{"formula": "dissociation of adsorbed HCOOH into adsorbed CHOH and O on Ir(211) with 1.6 preadsorbed Cp ligands per nm²", "case": "in-plane cell area 1.82 nm²", "xc": "rev-vdW-DF2", "remark": "this method missed its lab check on clean surfaces' barriers; any barrier to entering the layer is left out", "transition-state energy referenced to the vapor-phase reactant [eV]": -0.44}
{"formula": "reaction MoO2(acac)2* → MoO2(acac)* + acac* on Mo(110) precovered with 1.1 acac per nm²", "case": "1.75 nm² cell, acac: acetylacetonate", "xc": "optB88-vdW//rev-vdW-DF2", "remark": "the same calculation in rev-vdW-DF2 missed its lab check on clean surfaces' barriers; the barrier may be far too high, as the path may not begin at the reactant's lowest pose; the search may have missed a lower arrangement of the layer", "transition-state energy referenced to the vapor-phase reactant [eV]": -5.70}
{"formula": "the reaction (CH3)3CNH2* → CH3C(CH2)(CH3)NH2* + H* on Ru(0001) precovered with 1.3 PhEt per nm²", "case": "1.59 nm² cell, PhEt: ethylbenzene", "xc": "r2SCAN+rVV10//rev-vdW-DF2", "remark": "the same calculation in rev-vdW-DF2 missed its lab check on clean surfaces' barriers; any barrier to entering the layer is left out", "transition-state energy referenced to the vapor-phase reactant [eV]": -0.70}